Calculated properties

[DFT (r2SCAN)] KCaBiI6 (11-20) surface (P312, trigonal), 15.8 Å thick film: VBM depth below vacuum = 6.44 eV
[DFT-LDA] PtSn2Nb2S10 (Cm, monoclinic), two-dimensional structure, 1L: VBM depth below vacuum = 5.96 eV
[r2SCAN+rVV10] ordered Mg0.5Zn0.5S0.75Te0.25 (010) surface (Cm, monoclinic), 10.0 Å thick film: VBM depth below vacuum = 6.11 eV
[DFT-LDA] MgAl2Se4 (R-3m, rhombohedral), two-dimensional structure, 1L: VBM depth below vacuum = 5.06 eV
[r2SCAN+D3(BJ)-ATM] FrLiZnPo2 (100) surface (I-4m2, tetragonal), 9.1 Å thick film: VBM depth below vacuum = 4.33 eV
[TM] SrSeO3 (Pnma), (100) surface, 6.2 Å film: VBM depth below vacuum = 5.70 eV
[DFT (r2SCAN)] KInGe2O6 (C2/c), (001) surface, 10.9 Å film: VBM depth below vacuum = 6.17 eV
[DFT-LDA] Bi2S3 (0001) surface (R-3c, rhombohedral), 9.3 Å thick film: VBM depth below vacuum = 4.93 eV
[DFT (r2SCAN)] MgAg2SiSSe3 (010) surface (Cm, monoclinic), 4.1 Å thick film: VBM depth below vacuum = 5.78 eV
[HSE12+SOC] ordered W0.5Mo0.5S0.5Se1.5 (Pmc21, orthorhombic), two-dimensional structure, 3-layer (remark: doubtful): VBM depth below vacuum = 5.81 eV
[DFT (PBEsol)] SnGe2Se2Te (110) surface (Cmc21, orthorhombic), 11.4 Å thick film: VBM depth below vacuum = 4.35 eV
[r2SCAN+D4] ordered InTe0.5Se0.5 (Cm, monoclinic), two-dimensional structure, 1L (remark: doubtful): VBM depth below vacuum = 5.53 eV
[DFT (r2SCAN)] ordered Ga0.5Al0.5As0.5Sb0.5 (100) surface (Pmm2, orthorhombic), 10.5 Å thick film: VBM depth below vacuum = 4.90 eV
[DFT (r2SCAN)] EuMoO4 (001) surface (I41/a, tetragonal), 5.8 Å thick film: VBM depth below vacuum = 3.64 eV
[TASK] SrMgSi (Pnma), (100) surface, 7.7 Å film: VBM depth below vacuum = 3.16 eV
[r2SCAN+D3(BJ)-ATM] Rb2CdFCl3 (100) surface (Immm, orthorhombic), 11.1 Å thick film: VBM depth below vacuum = 6.27 eV
[hybrid DFT (HSE06)] ScBiSe3 (010) surface (P21/m, monoclinic), 7.9 Å thick film: VBM depth below vacuum = 6.10 eV
[DFT-LDA] ordered LiBa0.5Sr0.5Bi (11-20) surface (P-3m1, trigonal), 9.9 Å thick film: VBM depth below vacuum = 3.08 eV
[hybrid DFT (HSE06)] ordered Hg0.2Zn0.8Te (100) surface (I-4m2, tetragonal), 4.4 Å thick film: VBM depth below vacuum = 5.62 eV
[GAM] ordered Hf0.5Ti0.5SSe, two-dimensional structure (remark: doubtful): VBM depth below vacuum = 5.64 eV
[HSE12s+SOC] ordered ZnS0.75Te0.25 (11-20) surface (R3m, rhombohedral), 7.8 Å thick film: VBM depth below vacuum = 5.98 eV
[hybrid DFT (HSE06)] ordered In0.5Al0.5As0.5Sb0.5 (110) surface (Pmn21, orthorhombic), 7.5 Å thick film: VBM depth below vacuum = 5.37 eV
[TASK] InAuZrTe3 (010) surface (P21/m, monoclinic), 8.1 Å thick film: VBM depth below vacuum = 5.09 eV
[HSE12s] ScInS3, Y_Sc defect in a sheet, substitution level 1/4 (remark: doubtful): VBM depth below vacuum = 7.22 eV